Calculated properties

ωB97M-V/SMD//B3LYP-D4 predicts that Ge-N scission by HF2⁻ at an oxidized Ge nitride surface (aqueous, cluster model GeF3-NHGe(OH)3) (3 further explicit waters, etchant at 1 mol/L, associative path) (remark: this method missed its lab check) has a free energy of the pre-reaction complex with respect to the isolated reactants at 25 °C of 11.9 kJ/mol, a Gibbs free energy change at 25 °C from the separated reactants to transition state 1 (Ge-O bond-forming step) of 12.9 kJ/mol, a free energy of intermediate 1 (adduct) at 25 °C with respect to the separated reactants of -24.1 kJ/mol, a Gibbs free energy of the second intermediate (adduct) relative to the separated reactants at 25 °C of -21.6 kJ/mol, a free energy at 25 °C of the third activated complex (2 hydrogen transfers) with the separated reactants taken as zero of -20.2 kJ/mol and a Gibbs energy ΔG at 25 °C of the third intermediate (an adduct) referenced to infinitely separated reactants of -33.1 kJ/mol.
r²SCAN gives an O atom (bonded to 2 Ga and 1 Zn; 2.76 Å from the defect) at an O vacancy holding one H (charge +1; as H on metal; the missing O was bonded to 2 Ga and 1 Zn; nearest metals Ga at 1.7 Å, Zn at 2.1 Å, Ga at 2.4 Å, Zn at 3.5 Å and Zn at 3.6 Å) in amorphous multicomponent oxide with In, Ga and Zn cations in a mole ratio of 1:1:2 (remark: not checked against measurements; a learned potential made the glass; without the cell's charged background, about 0.2 eV higher per unit of positive charge; with the core hole its sign may differ) an initial-state O 1s core-level binding energy shift relative to the O average in the defect-free film of 0.43 eV and an O 1s BE shift (initial state only, same atom, defective minus pristine) of 0.02 eV.
ωB97X-D3(BJ) predicts that the gas-phase abstraction reaction (EtCp)Rh(CO)2 + OH → Rh(cyclo[C(CHCH3)CHCHCHCH])(CO)2 + H2O has a 298 K reaction entropy at 1 bar of 15.2 J/(mol K) and a zero-point energy difference (products minus reactants) of -4.4 kJ/mol.
r²SCAN on r²SCAN+rVV10 geometries predicts that an N atom (in C5H16NSi, which has no bond to the surface; bonded to H, 2 C and Si; donating an H bond to O) of reacted SiMe3(NMe2) (turned into C5H16NSi (with H from the slab, with no bond to the surface)) on α-quartz SiO2(10-10) with 7.6 vicinal silanols per nm² (coverage 0.76 per nm²) (remark: other products may be lower) has an atoms-in-molecules (AIM) charge on N in the ground state of -1.45 e, a Bader charge of N with the core hole (hole charge included) of -1.30 e and a Bader electrons gained by the adsorbate upon core-hole creation (overestimates the charge transfer) of 0.11.
HSE06 gives a Fe-on-Hf substitution (Fe_Hf) in HfSiO4 (space group I41/amd) (net spin 6 μB at charge 0 and 5 μB at charge -1) (remark: the spin is unsure) a mass-weighted displacement ΔQ between charge states 0 and -1 of 3.11 amu^½ Å and a ΔR_max between charge states 0 and -1 of 0.28 Å.
DD-PBE0 on HSE06 geometries predicts that the Al–W complex (Al_Hf–W_Hf) in m-HfO2 (charge 0, spin 1/2, about C1 symmetry, nucleus: O with 1 W at 2.16 Å, 2 Hf at 2.16 to 2.37 Å, 1 Al at 2.18 Å and 1 O at 2.47 Å, 2.16 Å from the atom with the most spin) has an isotropic hyperfine parameter a for ¹⁷O of 0.41 MHz, an axial component of the ¹⁷O hyperfine tensor, (A∥ − A_iso)/2 of -3.96 MHz, an oxygen-17 quadrupole coupling constant (QCC) of 2.21 MHz and a local spin population from Voronoi analysis of 0.023 electrons.
LAK on r²SCAN geometries predicts that an O atom (bonded to 2 In and 2 Ga; 3.87 Å from the defect) at an O vacancy holding one H (charge -1; as H on metal; the missing O was bonded to 4 In; nearest metals In at 2.1 Å, In at 2.2 Å, In at 2.3 Å, In at 2.4 Å and Ga at 2.7 Å) in amorphous In-Ga oxide (In:Ga = 2:1) (remark: such values missed their lab check; a learned potential made the glass; it may ionize in a larger cell; metals trap two of the electrons, and in HSE06 such forms are almost never as stable as charge +1) has an electric quadrupole coupling constant C_Q of the O-17 nucleus of 3.25 MHz.
PBEsol + harmonic transition-state theory on rescaled r²SCAN geometries and vibrations gives Cl hopping between interstitial positions in V (space group Im-3m) (under 1 bar each of HCl and H2, as if the solution stayed dilute and no compound formed) (remark: not checked against measurements; run without spin, though r2SCAN would give the crystal moments) a log10 permeability in atoms/(m·s) at 100 °C of -15.0, a log10 permeability in atoms/(m·s) at 400 °C of -0.7 and a log10 permeability in atoms/(m·s) at 800 °C of 6.0.
ωB97X-D3(BJ) gives the entrance-channel complex of the gas-phase Si(OCH3)3(CH2CH2CH3) + c-(NHSiH2NHSiH2) → Si(OCH3)2(CH2CH2CH3)(NHSiH2NHSiH2OCH3) reaction (singlet; second reactant: a molecular model of a silazane ring of two Si; surface modeled: silicon nitride) a Hirshfeld fragment charge (first reactant) of 0.10 e.
PBEsol on HSE06 geometries predicts that the Ca–Ge complex (Ca_Al–Ge_Al) in AlN (charge +1, spin 1/2, about C1 symmetry, nucleus: Ge with 4 N at 1.81 to 1.88 Å, part of the defect, 5.25 Å from the atom with the most spin) (remark: the isotropic part lacks core polarization) has an a_iso(⁷³Ge) of -0.03 MHz and a ⁷³Ge anisotropic hf coupling A_aniso (A∥ = A_iso + 2A_aniso) of -0.07 MHz.
GGA-PBEsol gives Fe on C's site in 3C-SiC (space group F-43m) (charge +3, 3 unpaired electrons, Fe relaxed off the site, like an interstitial beside a vacancy) (remark: from a small supercell, whose images affect the defect strongly) a smallest eigenvalue of the on-site force-constant matrix of Fe of 16.2 eV/Å², an on-site force constant of Fe along the intermediate principal axis of 22.0 eV/Å² and an on-site IFC of Fe (stiffest axis) of 22.0 eV/Å².
RPBE ΔSCF on r²SCAN+rVV10 geometries gives an F atom (in C5HF4O2; bonded to C; one of 4 alike) of reacted hexafluoroacetylacetone (enol) (split into C5HF4O2 (on Ti), 2 × F (on Ti) and H (on Ti)) on clean (0001) surface of titanium (coverage 0.84 per nm²) (remark: its lab check passed, but had no case like this; other products may be lower) a F 1s core-level binding energy relative to EF (calibrated against one experimental peak) of 687.88 eV.
RPBE predicts that diffusion of the Ru vacancy along the coincidence interface of RuAl(110) with N-terminated TiN(111) (matched at 13:21 surface cells, rotated by 11.3°, TiN strained by 1.7% and -1.2%) (remark: the same calculation in r2SCAN missed its lab check; an idealized interface) has a migration energy along [001] of 2.46 eV, a migration energy along [1-10] of 2.46 eV, a minimum migration barrier over directions, relative to the bulk value of 0.49 eV and a migration barrier in the easiest direction minus the bulk's, plus the segregation energy of -1.39 eV.
r²SCAN gives the Ga–Se complex (Ga_Si–Se_Si) in Si (in its lowest form at each charge) a relaxation volume ΔV_rel of the 0 charge state of 7.0 Å^3, a rate of change of formation energy with (001) in-plane biaxial tensile strain at charge 0 of -54 meV/%, a minimum ∂E_form/∂ε over orientations, uniaxial tension along [110] with lateral relaxation, charge state 0 of -38 meV/% and a maximum ∂E_form/∂ε over orientations, uniaxial tension along [110] with lateral relaxation, charge state 0 of -12 meV/%.
rev-vdW-DF2 predicts that the band of the symmetric C-H stretch of CH3 bonded to O (2 modes per cell) at the reacting site after the step N-H* + SiPh(OMe)3 → N-SiPh(OMe)2* + MeOH on β-phase Si3N4 (0001) surface with areal densities of 6.0 NH2/nm² and 6.0 NH/nm² (1.5 nm² cell) (remark: such values missed their lab check in r2SCAN+rVV10; the product may have lower forms) has an intensity-weighted band centre (harmonic) of 2903 cm^-1.
harmonic transition-state theory on rev-vdW-DF2 predicts that H transfer to the surface (AlH(CH3)2* → Al(CH3)2* + H*) on the Al-terminated Al3Ti(110) slab with a preadsorbed I layer of 6.4 atoms nm⁻² (1.4 nm² cell) (remark: this method missed its lab check on clean surfaces' barriers; the surface itself rearranges; the layer rearranges into a lower form than its reference; an adsorbed state may be short-lived; the layer has a lower arrangement that the search missed; the barrier may be far too high, as the path may not begin at the reactant's lowest pose; counts from the reactant's rearranged layer; the top may be too high, as its layer is in a higher form than the reactant's) has a lg(k_fwd/s⁻¹) at 200 °C of 9.0, a lg(k_fwd/s⁻¹) at 300 °C of 9.6 and a lg(k_fwd/s⁻¹) at 400 °C of 10.0.
HSE06 (partly with r²SCAN force constants) + T-matrix gives a Fe-on-In substitution (Fe_In) in bixbyite In2O3 (space group Ia-3) (S6-symmetric In site, charge +1, 4 unpaired electrons) (remark: not checked against measurements; the defect's scattering is probably a little low; a charged defect's resonance can depend on the cell's size; leaves out scattering by the defect's spin or reorientation; the change in the bonds probably reaches beyond the atoms calculated) a lowest resonance frequency in phonon scattering from the phase shifts, including broad resonances of 3.9 THz.
HSE06+D3(BJ)//r²SCAN+rVV10 gives one Al adatom on monolayer WS2 stretched biaxially by 1.5% (remark: the same calculation in r2SCAN+rVV10 missed its lab check on metal adatoms; the program warned about an electronic state; may depend on the cell and k-mesh) an energy of adsorption from the free atom (negative for stable adsorption) of -1.372 eV.
r²SCAN on HSE06 geometries gives the O–Se complex (O_As–Se_As) in GaAs (charge +1, spin 1/2, about Cs symmetry, nucleus: As with 4 Ga at 2.43 to 2.46 Å, 6.32 Å from the atom with the most spin) (remark: this charge is never the stable one) a local spin population from Voronoi analysis of 0.013 electrons.
TASK on r²SCAN geometries predicts that monoclinic β-Ga2O3 (C2/m) with 4.17% of the Ga atoms replaced by V (1.6×10²¹ cm⁻³) (periodic array of neutral dopants, site beside 6 O, at the undoped r2SCAN lattice, site symmetry m, no spin-orbit coupling) (remark: not checked against measurements) has a calculated Ē(lowest majority-spin V d gap level) − E_VBM of 2.36 eV, a calculated bottom of the lowest majority-spin V d level in the gap (above the valence band edge) of 2.34 eV, a calculated top of the lowest majority-spin V d-derived in-gap level above the valence band maximum of 2.38 eV, an occupation of the lowest majority-spin V d level in the band gap of 100 % and a share on V of the lowest majority-spin V d level in the gap of 88 %.
r²SCAN gives the recoil ejection of MgF from the surface of (100) surface of MgO, initially bare, where 2.8 O per nm² are each replaced by 2 F (kick along the outward normal to the group MgF as a whole with ligands that it shared with its neighbours, which has 3 Mg-F and 1 F-Mg bonds to the surface and whose Mg is outermost, 1.41 nm² cell at 0 K) a pre-kick mean Mg-F bond length to the surface of 1.95 Å, an interatomic distance in the F–Mg bond to the surface before momentum transfer of 1.94 Å, a r(Mg–F) within the group, before the kick of 1.96 Å, a sum of Bader charges over the group's atoms prior to recoil of 0.87 e, a pre-recoil Bader charge QB of the Mg that receives the kick of 1.74 e and an average Bader charge on the bonded F neighbours prior to recoil of -0.87 e.
LDA gives Na+Y co-substituted rocksalt ZnO (cation-site fractions: 4.17% Na, 4.17% Y) (stress-free, one quasi-random Zn44Na2Y2O48 cell) (remark: the same calculation in HSE06 missed its lab check) a calculated bandgap (counting any defect levels) of 1.25 eV.
r²SCAN predicts that a Zn atom (with a share of the trapped electrons; neighbours O at 2.00, 2.01 and 2.03 Å; nearest metal Zn at 2.53 Å; 4.54 Å from the defect) at interstitial H (charge -1; as a hydroxyl; nearest metals Zn at 2.4 Å, Ga at 2.6 Å, Zn at 2.6 Å, Ga at 2.6 Å and Zn at 3.0 Å) in Ga-Zn-O in the amorphous phase (Ga:Zn at. ratio 1:2) (remark: not checked against measurements; a learned potential made the glass; metals trap two of the electrons, and in HSE06 such forms are almost never as stable as charge +1; without the cell's charged background, about 0.2 eV higher per unit of positive charge; with the core hole its sign may differ) has an initial-state Zn 1s core-level binding energy shift relative to the Zn average in the defect-free film of 0.23 eV and a Zn 1s BE shift (initial state only, same atom, defective minus pristine) of 0.20 eV.
LAK on r²SCAN geometries predicts that InAlP2 (P-4m2) with Ge on 3.12% of the Al sites (3.4×10²⁰ cm⁻³) (ordered alloy, periodic array of neutral dopants, at the undoped r2SCAN lattice, no spin-orbit coupling) (remark: not checked against measurements; other states lie between the host-like edges) has a calculated ΔEg on doping (host-like band edges) of -0.004 eV.
HISS predicts that a Ge dangling bond (backed by two Ge and one O) near the interface of GeO2 on Ge(001) (0.9 Å into the Ge from interface 1, total charge 0, reaction: Ge-H + NH3 → Ge-NH2 + H2) (remark: one path at one site in one model; the bonds that change differ from those named; an end point may not be fully relaxed; may include a change elsewhere in the stack; more than one step, with one saddle converged; not checked against measurements) has a reverse reaction barrier of 2.12 eV.
rev-vdW-DF2 gives the reaction Rh(CH2CHCHCH2)(Cp)* + O* → Rh(CH2CHCHCH2)* + cyclo[CH(O)CHCHCHCH]* on Rh(211) precovered with 7.9 O per nm² (1.78 nm² cell) (remark: this method missed its lab check on clean surfaces' barriers; the layer rearranges into a higher form than its reference, and a lower one may exist; the surface itself rearranges; only an estimate, as no saddle converged) a reaction barrier referenced to the separately adsorbed reactants of 4.18 eV.
r²SCAN on r²SCAN+rVV10 geometries predicts that an F atom (bonded to C; one of 2 alike) of intact adsorbed hexafluorobutadiene on hydroxylated monoclinic ZrO2(-111) surface (4.5 bridging OH/nm²) (coverage 0.75 per nm²) has an atoms-in-molecules (AIM) charge on F in the ground state of -0.66 e, a Bader charge of F with the core hole (hole charge included) of 0.07 e and a Bader electrons gained by the adsorbate upon core-hole creation (overestimates the charge transfer) of 0.17.
r²SCAN predicts that tin-doped cubic BN (space group F-43m), 6.25% B-site substitution, 5.3×10²¹ cm⁻³ (periodic array of neutral dopants, at the undoped r2SCAN lattice) (remark: not checked against measurements) has an average relative change in lattice parameter for an unconstrained cell of 2.996 %, a fractional lattice constant change divided by dopant number density of 5.64 Å^3 and a calculated shift in band-gap energy when only the dopants' lattice strain is included of -0.118 eV.
RPBE predicts that Bi/TiC(100) (single adatom, bare surface) (remark: the same calculation in r2SCAN+rVV10 missed its lab check on metal adatoms) has an energy of adsorption from the free atom (negative for stable adsorption) of -1.707 eV.
PBEsol ΔSCF on r²SCAN+rVV10 geometries predicts that a surface O atom (bonded to 3 Ti, and to Al of the adsorbate; 1.2 Å below the adsorbate-free surface's top heavy atom) beside the adsorbed product of the step AlMe2* → AlMe* + Me* (earlier: AlMe3 monomer dissociates at its bond to Me) on bare anatase TiO2(101) (coverage 0.86 per nm²) (remark: its lab check passed, but had no case like this; the product may have lower forms) has a BE(O 1s) relative to E_vac of the surface prior to adsorption (single-line experimental calibration) of 536.26 eV and an O 1s CLS relative to the substrate component of 0.59 eV.
r²SCAN predicts that brittle cleavage parallel to the (01-12) crystallographic plane of Y (space group P63/mmc) (cut between atomic planes 1.42 Å apart) (remark: a lower, probably false magnetic state was set aside) has an energy per unit area to pull the two half-crystals rigidly apart by 0.15 Å of 0.025 J m⁻², an energy per unit area to pull the two half-crystals rigidly apart by 0.3 Å of 0.093 J m⁻², an energy per unit area to pull the two half-crystals rigidly apart by 0.45 Å of 0.189 J m⁻², an energy per unit area to pull the two half-crystals rigidly apart by 0.6 Å of 0.305 J m⁻², an energy per unit area to pull the two half-crystals rigidly apart by 0.8 Å of 0.475 J m⁻² and an energy per unit area to pull the two half-crystals rigidly apart by 1 Å of 0.651 J m⁻².
rev-vdW-DF2 gives the band of the scissor of AsH2 bonded to Si (one mode per cell) at the reacting site after the step AsH3(g) → AsH2* + H* (at the two atoms of one dimer (bare Si and bare Si)) on clean Si0.75Ge0.25(001) with the 2×1 reconstruction (2.4 nm² cell) (remark: the product may have lower forms) an ω_harm of 937 cm^-1.